Formula  Case  Theory  Remark  Result
clean Ta(110)  reaction Cl* + H* → HCl (ligand's removal by adsorbed hydrogen; following HCl → Cl* + H*), 1.23 nm² surface cell  rev-vdW-DF2//r2SCAN+rVV10  not checked against measurements  ΔE_rxn (separated products) 3.46 eV
reaction Ti(CH3CH(CH3)O)(NH3)* → Ti(CH3CH(CH3)OH)(NH2)* on N/Ti-terminated TiN(100)  -  RPBE//rev-vdW-DF2  this method puts whole depositions too far uphill  surface reaction energy ΔE, each adsorbate in its own cell 0.72 eV
the reaction cyclo[CH(CH3)CH2N(CH3)2SiO]* → SiOCH(CH2N(CH3)2)(CH3)* on Ni(111)  -  r2SCAN+rVV10//rev-vdW-DF2  not checked against measurements  surface reaction energy ΔE, each adsorbate in its own cell 0.07 eV
Cl/Si₀.₅Ge₀.₅(100)-(2×1) at a coverage of one Cl on each dimer atom  etch step (*Si)GeCl3 + *Si-Cl → *Si-*Si + GeCl4(g), where the two that stay were already bonded before the step (GeCl4 leaving, with a neighbour's Cl; once the site has reacted with 2 HCl), Ge site, reactant r(Ge-Cl) = 2.15, 2.16, 2.16 Å and r(Ge-Si) = 2.45 Å, rupture of the 2.45 Å bond, A_cell = 1.22 nm²  HSE06-D3(BJ)//r2SCAN+rVV10 with a ωB97M-V cluster correction  not checked against measurements; includes the strain of a crowded layer; may include the relief of strain in an etched pit; one random arrangement of the alloy  reaction energy to the adsorbed final state, before desorption 1.37 eV
bare TiO₂ anatase (001)  etch step HCl(g) → Cl (on 1 Ti) + H (on 1 O), with the surface's Ti-O parted (HCl splitting its H-Cl bond, starting over Ti and O), 1.28 nm² surface cell  ωB97M-V//r2SCAN+rVV10  not checked against measurements; the surface is metastable, as it has a lower form  reaction energy from the separated reactants to the product -2.15 eV
surface step ZrHBr3* + H* → ZrBr3* + H2* on the Al-terminated (110) surface of D0_23 ZrAl3  -  optB88-vdW//rev-vdW-DF2  this method puts whole depositions too far uphill  surface reaction energy ΔE, each adsorbate in its own cell 1.02 eV
SiHCl(ads) → SiH(ads) + Cl(ads) on Ti₅Si₃(0001) with mixed Si/Ti termination  -  r2SCAN+rVV10//rev-vdW-DF2  not checked against measurements; run without spin, with rev-vdW-DF2's change with spin added; the program warned about an electronic state  surface reaction energy ΔE, each adsorbate in its own cell -1.14 eV
hydroxylated α-Al₂O₃(0001) slab carrying 15.3 bridging OH groups per square nanometre  reaction O-AlMeCl* + O → O-AlCl(CH2)* + OH (hydrogen abstraction by a radical; following O-H* + AlMe2Cl → O-AlMeCl* + CH4; the grafted Al is bonded to one O and two OH of the surface), 1.37 nm² supercell  r2SCAN+rVV10  not checked against measurements  overall reaction energy ΔE (isolated reactants → isolated products) -0.36 eV; energy of reaction with all products still adsorbed, relative to the isolated reactants -1.07 eV; desorption energy E_des of the gaseous product 0.71 eV
reaction Hf(MeCp)2(NH2)* → Hf(MeCp)2(NH)* + H* on Hf/N-terminated HfN(100)  -  r2SCAN+rVV10//rev-vdW-DF2  this method puts whole depositions too far uphill; an adsorbate's ring lies on the surface, and has nearly left its metal  surface reaction energy ΔE, each adsorbate in its own cell -0.87 eV
the reaction HCl* → Cl* + H* on Si-terminated IrSi(011) (axes b < a < c) precovered with 8.9 Cl per nm²  1.57 nm² cell  r2SCAN+rVV10//rev-vdW-DF2  not checked against measurements  surface reaction energy ΔE, each adsorbate in its own cell -1.00 eV
C₂H₂* ⟶ CHC* + H* on the Si-terminated ZrSi₂(021) surface (c < a < b)  -  r2SCAN+rVV10//rev-vdW-DF2  not checked against measurements  surface reaction energy ΔE, each adsorbate in its own cell 0.22 eV
surface step SiH₃CH₃* → CH₃* + SiH₃* on Si-terminated tetragonal MoSi₂(112) with a preadsorbed Mo coverage of 19.4 nm⁻²  surface cell area 1.24 nm²  rev-vdW-DF2  not checked against measurements; an adsorbed state may be short-lived; it may split as it lands; the surface itself rearranges; the layer rearranges into a lower form than its reference  surface reaction energy ΔE, each adsorbate in its own cell -1.29 eV